DFT results

| Compound | Symmetry | Case | Method | Remark | Result |
|---|---|---|---|---|---|
| MgCdZn2Se4 | I-42m | interstitial H | r2SCAN+rVV10, against HSE06's band edges | - | depth of the defect's deepest level from the nearer band edge 0.80 eV; position of the defect's donor level below E_CBM 0.80 eV; acceptor ionisation energy (EA − EV) 1.63 eV; formation energy of H_i⁺ at the VBM 0.58 eV |
| Cd1 Hg2 S1 Te2 | Cmc2₁, orthorhombic | P at an interstitial site | r2SCAN+rVV10, against HSE06's band edges | - | depth of the defect's deepest level from the nearer band edge 0.22 eV |
| Sc2O3 | R-3c | interstitial Al | r2SCAN, against HSE06's band edges | - | depth of the defect's deepest level from the nearer band edge 1.25 eV |
| Sb3AsTe6 | P21/m | interstitial H | r2SCAN+rVV10, against HSE06's band edges | - | depth of the defect's deepest level from the nearer band edge 0.04 eV; position of the defect's donor level below E_CBM 0.31 eV; acceptor ionisation energy (EA − EV) 0.04 eV; formation energy of H_i⁺ at the VBM 1.26 eV |
| Ag2CuPTe4 | I-4 | interstitial Mg | r2SCAN+rVV10, against HSE06's band edges | - | depth of the defect's deepest level from the nearer band edge 0.13 eV |
| zirconium tungstate | P2₁3, cubic | Ca at an interstitial site | r2SCAN, against HSE06's band edges | - | depth of the defect's deepest level from the nearer band edge 1.01 eV |
| Mo1 O6 Sr3 | R-3, rhombohedral | substitutional Ge on the Mo site | r2SCAN, against HSE06's band edges | - | depth of the defect's deepest level from the nearer band edge 1.91 eV |
| Ba1 F5 Ga1 | P2₁2₁2₁, orthorhombic | substitutional Zn on the Ga site | r2SCAN+rVV10, against HSE06's band edges | - | depth of the defect's deepest level from the nearer band edge 3.65 eV; acceptor ionisation energy (EA − EV) 3.65 eV; classical capture barrier height in the configuration coordinate diagram 1.66 eV; photon energy at the acceptor emission maximum 3.31 eV |
| C₆H₅ON₂Cl | P2₁/c, monoclinic | substitutional B on the C site | r2SCAN+rVV10, against HSE06's band edges | - | depth of the defect's deepest level from the nearer band edge 2.32 eV; position of the defect's donor level below E_CBM 4.63 eV; dopant acceptor ionization energy EA − EV 2.32 eV |
| 3R-molybdenum(IV) selenide | - | substitutional Sb on the Se site | a hydrogen-like model (on r2SCAN+rVV10's band mass) | a hydrogen-like estimate | depth of the defect's deepest level from the nearer band edge 0.08 eV; ionisation energy of the Sb acceptor (EA − E_VBM) 0.08 eV |
| tellurium disulfide | R-3m, rhombohedral | H at an interstitial site | a hydrogen-like model (on r2SCAN+rVV10's band mass) | a hydrogen-like estimate | depth of the defect's deepest level from the nearer band edge 0.00 eV; position of the defect's donor level below E_CBM 0.00 eV |
| stannite-type Cu₂ZnSiTe₄ | - | H at an interstitial site | r2SCAN+rVV10, against HSE06's band edges | - | depth of the defect's deepest level from the nearer band edge 0.29 eV; position of the defect's donor level below E_CBM 0.74 eV; acceptor ionisation energy (EA − EV) 0.29 eV; formation energy of H_i⁺ at the VBM 1.50 eV |
| S3 Sb8 Se9 | P-1, triclinic | H at an interstitial site | r2SCAN+rVV10, against HSE06's band edges | - | depth of the defect's deepest level from the nearer band edge 0.43 eV; position of the defect's donor level below E_CBM 0.43 eV; acceptor ionisation energy (EA − EV) 1.06 eV; formation energy of H_i⁺ at the VBM 0.11 eV |
| Cd3ZnTe4 | I-42m | interstitial Mn | r2SCAN, against HSE06's band edges | - | depth of the defect's deepest level from the nearer band edge 0.07 eV |
| As1 Mg1 P1 Sn1 | I2₁2₁2₁, orthorhombic | Sn antisite on the Mg site | r2SCAN, against HSE06's band edges | - | depth of the defect's deepest level from the nearer band edge 0.66 eV |
| bixbyite In2O3 | Ia-3 | interstitial C | r2SCAN, against HSE06's band edges | - | depth of the defect's deepest level from the nearer band edge 0.48 eV |
| rutile (titania) | - | Mg at an interstitial site | r2SCAN, against HSE06's band edges | - | depth of the defect's deepest level from the nearer band edge 0.13 eV |
| Cd3 Mg2 Se5 | I-4m2, tetragonal | substitutional Na on the Cd site | r2SCAN+rVV10, against HSE06's band edges | - | depth of the defect's deepest level from the nearer band edge 0.56 eV; dopant acceptor ionization energy EA − EV 0.56 eV |
| Cd2 Hg1 O3 | R-3m, rhombohedral | substitutional Na on the Cd site | a hydrogen-like model (on r2SCAN's band mass) | a hydrogen-like estimate | depth of the defect's deepest level from the nearer band edge 0.15 eV; dopant acceptor ionization energy EA − EV 0.15 eV |
| B1 barium monoxide | - | Ni at an interstitial site | r2SCAN, against HSE06's band edges | - | depth of the defect's deepest level from the nearer band edge 1.50 eV |
| Cl9 N1 W2 | P2₁/c, monoclinic | Be at an interstitial site | r2SCAN+rVV10, against HSE06's band edges | - | depth of the defect's deepest level from the nearer band edge 0.89 eV |
| S1 Se7 Zn8 | F-43m, cubic | substitutional Li on the Zn site | a hydrogen-like model (on r2SCAN's band mass) | a hydrogen-like estimate | depth of the defect's deepest level from the nearer band edge 0.12 eV; acceptor ionisation energy (EA − EV) 0.12 eV |
| In2WO6 | P212121 | interstitial Mg | r2SCAN, against HSE06's band edges | - | depth of the defect's deepest level from the nearer band edge 0.81 eV |
| AgCu3In4Te8 | P1 | interstitial H | r2SCAN+rVV10, against HSE06's band edges | - | depth of the defect's deepest level from the nearer band edge 0.42 eV; position of the defect's donor level below E_CBM 0.42 eV; acceptor ionisation energy (EA − EV) 0.58 eV; formation energy of H_i⁺ at the VBM 1.40 eV |